{"formula": "cubic Co3Cu intermetallic", "sg": "#221", "case": "(111) slab, 8.2 Å film", "xc": "PW91", "largest spin moment on one atom [μB]": 1.802}
{"formula": "hexagonal PbHgSeTe", "sg": "#186", "case": "freestanding sheet, 2 layers", "xc": "HSEsol", "remark": "doubtful: the step to a band edge, which was taken from another method's bands, may not hold here", "ionization energy [eV]": 5.9}
{"formula": "ScCu2GaO4", "sg": "P-3m1", "xc": "PBEsol", "volume [Å³/atom]": 12}
{"formula": "cubic niobium nickel silicide (NbNiSi)", "sg": "#216", "case": "Fe_Ni, 1 in 8", "xc": "rVV10", "remark": "doubtful", "density of states within about 0.4 eV of the Fermi level [states/eV per atom]": 0.698}